Compound	Space group	Case	Functional	Remark	Result
monoclinic HfO2	P21/c	Sn migration by the interstitial mechanism, path: the lowest for long-range travel within one plane, charge +4	DFT-PBEsol	a rival form or path lies close; not checked against measurements	migration volume ΔV_m = ∂E_m/∂P 8.7 Å3; rate of change of the diffusion barrier with equibiaxial tensile strain in the (001) plane -93 meV/%; strain sensitivity of the diffusion (migration) barrier, ∂E_m/∂ε, uniaxial stress along [100], tension positive -78 meV/%
aluminum nitride	-	sodium incorporated on the aluminum sublattice	r²SCAN with HSE06 band edges	a further charge may be stable	highest stable charge state 0.00 e; lowest stable net charge -2 e
O in place of one Ni atom in the top plane of the ferromagnetic Ni(100) surface	-	O relaxes off the site	BEEF-vdW on rescaled rev-vdW-DF2 geometries	the same calculation in rev-vdW-DF2 missed its lab check on pure metals	substitution energy E_sub with μ_O = E(H2O) − E(H2) in the gas phase and μ_Ni from FM bulk Ni 0.30 eV; seg. energy (ref. like site at depth 5.2 Å, negative favors this site) -2.73 eV
hexagonal CaGa2	P63/mmc, #194	r2SCAN structure	PBEsol + Boltzmann transport with a constant mean free path	not checked against measurements	transverse orbital magnetoresistance Δρ/ρ at Bλ = 100 T nm (averaged over three axes) 2.2 %; transverse orbital magnetoresistance Δρ/ρ at Bλ = 1000 T nm (averaged over three axes) 81 %; longitudinal orbital MR (three-axis average, field × mean free path = 100 T nm) 0.43 %; longitudinal orbital MR (three-axis average, field × mean free path = 1000 T nm) 7.5 %